1. (001)-oriented polar orthorhombic Hf₀.₅Zr₀.₅O₂ (space group Pca2_1) between short-circuited oxygen-terminated RuO₂(100) electrodes, 8 cation planes thick, ordered alloy, rutile RuO2 strained to fit the film, abrupt single-domain model, polarization counted from cubic fluorite, with 1 O added for each outermost cation at its top interface: r2SCAN+rVV10 (remark: not checked against measurements; carriers spilled into the film in r2SCAN+rVV10, so barriers and fields reflect a pinned band edge, not the interface; sensitive to spin) difference in average electron barrier height of the two interfaces (polarization up minus down) 1.40 eV
2. short-circuited Pt/o-Hf₀.₅Zr₀.₅O₂/Pt heterostructure (polar Pca2_1 phase, all layers (111)-oriented), 6 cation planes thick, ordered alloy, fcc Pt strained to fit the film, abrupt single-domain model, polarization counted from cubic fluorite, with Al in place of all the outermost cations and 1/2 O removed for each outermost cation at its top interface: PBEsol on r2SCAN+rVV10 geometries (remark: not checked against measurements; an electrode reconstructed) difference in average electron barrier height of the two interfaces (polarization up minus down) 0.28 eV
3. a shorted capacitor of polar (Pca21) Hf0.5Zr0.5O2 (111) between Ir(111) electrodes, 6 cation planes thick, ordered alloy, fcc Ir strained to fit the film, abrupt single-domain model, polarization counted from cubic fluorite, with 1 O removed for each outermost cation at its top interface: LDA on r2SCAN+rVV10 geometries (remark: not checked against measurements) difference in average electron barrier height of the two interfaces (polarization up minus down) -0.21 eV, energy of the up-polarized state relative to the down-polarized state 0.48 J m-2
4. a shorted capacitor of polar (Pca21) Hf0.5Zr0.5O2 (111) between Ru(0001) electrodes, 6 cation planes thick, ordered alloy, hcp Ru strained to fit the film, abrupt single-domain model, polarization counted from cubic fluorite, with Ta in place of the metal of the electrode's first plane at its top interface: PBEsol on r2SCAN+rVV10 geometries (remark: not checked against measurements; an electrode reconstructed) difference in average electron barrier height of the two interfaces (polarization up minus down) -0.14 eV, energy of the up-polarized state relative to the down-polarized state 0.13 J m-2